Computed values

crystal  system  method  remark  thermodynamic threshold energy at 0 K [eV]
gas-phase dissociative electron attachment e⁻ + HfCl2(OMe) → HfCl(OMe) + Cl⁻  -  ωB97M-V//ωB97X-D3(BJ)  not checked against measurements; the spin-orbit correction may lower a closed shell slightly too much  1.44
the gas-phase dissociative electron attachment e⁻ + BMe2F → BMeF⁻ + CH3  -  r²SCAN-D4//ωB97X-D3(BJ)  not checked against measurements  4.05
gas-phase dissociative ionization e⁻ + Ru(chd)(CO) → Ru(CO)⁺ + chd + 2 e⁻  chd: 1,3-cyclohexadiene  B2GP-PLYP-D3(BJ)//ωB97X-D3(BJ)  not checked against measurements  10.65
gas-phase dissociative ionization e⁻ + SiH3Et → SiH2Et + H⁺ + 2 e⁻  -  CCSD(T)//ωB97X-D3(BJ)  not checked against measurements  17.53